First-principles data

Formula  Space group  Method  Remark  Result
HfNiPd  I4mm  r2SCAN  -  closest Hf–Ni contact distance 2.66 angstrom; closest Ni–Pd contact distance 2.76 angstrom
Y₂Rh₅InB₂  P4/mbm  r2SCAN  -  CIELAB lightness 75; a* coordinate in CIELAB color space 0.00; b* 4; C*ab 4
CrTiBr₆  C2/c  r²SCAN+U+rVV10 shifted to the HSE06 gap  -  n∞ 2.13; clamped-ion dielectric permittivity ε(∞) 4.52; 589 nm refractive index 2.30; birefringence Δn at long wavelengths 0.089; birefringence Δn at 589 nm 0.149; direct optical absorption onset E_onset at 1 μm⁻¹ 2.22 eV
MnFeZn₆  P4/mmm  r2SCAN  -  imaginary part of the dielectric constant due to interband transitions at 0.5 eV 49; imaginary part of the dielectric constant due to interband transitions at 0.75 eV 23; imaginary part of the dielectric constant due to interband transitions at 1 eV 16; imaginary part of the dielectric constant due to interband transitions at 1.25 eV 11; imaginary part of the dielectric constant due to interband transitions at 1.5 eV 8.2; imaginary part of the dielectric constant due to interband transitions at 2 eV 15
ordered Ta₀.₇₅Nb₀.₂₅Fe₂  R3m  r2SCAN  -  EFG tensor eigenvalue Vzz for Nb -0.01 ×10²¹ V/m²
Hf6CoIn2  P-62m  r2SCAN  metallic, and in good metals electrons carry most of the heat  B/G ratio 1.89; longitudinal sound velocity vL 4.09 km s⁻¹; shear sound velocity 2.28 km s⁻¹; average acoustic velocity 2.54 km s⁻¹; characteristic Debye temperature Θ 275 K; minimum lattice contribution to the thermal conductivity 0.64 W/m·K
SrSc₂S₃  P3̄m1  r2SCAN  -  scandium 3d occupation number per atom 1.9; sulfur 3p occupation number per atom 5.0; DOS-weighted average of E − EF over occupied S 3p states -5.08 eV
BaPrTcN₄  P2₁/m  r2SCAN  -  formation energy -0.9 eV atom⁻¹